Simulation summary

r2SCAN+rVV10 predicts that the band of the bend of OH bonded to Si (mixed with the Si-O stretch of OH bonded to Si; one mode per cell) at the reacting site after the step O-MoCl4* + H2S → O-MoCl3(SH)* + HCl (earlier: MoCl5 binds at O-H and loses Cl as HCl) on α-cristobalite SiO₂(101) surface with 4.9 single silanol groups per nm² (cell covering 1.6 square nanometres) (remark: such values missed their lab check in r2SCAN+rVV10; the product may have lower forms) has a ν̃_harm of 994 cm-1.